Computed values

ZB gallium monoarsenide, complex formed by sulfur replacing arsenic and a vacancy on the gallium sublattice, charge 0, spin 1, about Cs symmetry, nucleus: Ga with 4 As at 2.44 to 2.47 Å, 2.44 Å from the atom with the most spin, mean of 2 alike
functional: HSE06 hybrid DFT
remark: the ground state is unsure; the isotropic part lacks core polarization
A$_{iso}$(⁶⁹Ga): -25.1 MHz
b(⁶⁹Ga) (axial hf term, A∥ = a + 2b): 1.87 MHz

wurtzite GaN (P63mc), Ca on Ga's site next to interstitial H, charge +1, spin 1/2, about C1 symmetry, nucleus: Ga with 4 N at 1.93 to 1.95 Å, 4.69 Å from the atom with the most spin
functional: r2SCAN on HSE06 geometries
remark: the isotropic part lacks core polarization; in a test radical the isotropic part was over 25% off the all-electron value
A$_{iso}$(⁶⁹Ga): -23.9 MHz
b(⁶⁹Ga) (axial hf term, A∥ = a + 2b): 3.08 MHz